First-principles data

Calculations on the point defect Ni(C) in C (space group No. 227) (charge 0, spin 1, about C3v symmetry, nucleus: C with 4 C at 1.54 to 1.56 Å, 2.94 Å from the atom with the most spin, mean of 3 alike) with r²SCAN on HSE06 geometries (remark: in a test radical the isotropic part was over 25% off the all-electron value) yield a ¹³C isotropic hyperfine parameter a_iso of 5.01 MHz and a b(¹³C) (where A∥ = a + 2b) of -0.50 MHz.

With PBEsol on HSE06 geometries, we obtain for the As(Si)–Mg(Si) center in 4H-SiC (space group No. 186) (4H polytype, charge +1, spin 1, on the hexagonal site of Si and the quasi-cubic site of Si, about Cs symmetry, nucleus: C with 3 Si at 1.85 to 1.86 Å and 1 Mg at 2.13 Å, with the most spin) a ¹³C isotropic hyperfine parameter a_iso of 11.2 MHz, a b(¹³C) (where A∥ = a + 2b) of 15.6 MHz and a Voronoi spin population of the atom of 0.344 electrons.